La8Co3Au2 (C2/m)
functional: r2SCAN meta-GGA
Au 5d electron count per atom (filled states): 9.5
centroid of the occupied Au 5d PDOS (E_F = 0): -5.09 eV

La2YAg3 (P4/mmm)
functional: r2SCAN meta-GGA
unscreened Drude ħω_p: 4.56 eV
smallest eigenvalue of the unscreened plasma frequency tensor: 3.85 eV
first (lowest) plasmon energy: 11.02 eV
negative of the ratio of the real to the imaginary part of the permittivity at 633 nm: 0.47
solar-weighted absorptance of an optically thick sample: 40 %
light transmittance τ_v of a 10 nm layer: 40 %

NiAuIn4 (P4/mmm)
functional: r2SCAN meta-GGA
Fermi-level density of states g(E_F) in the presence of SOC: 0.35 per eV per atom

La3MnS6 (Cmc2_1)
functional: r2SCAN+rVV10
Mn magnetic moment: 3.54 μB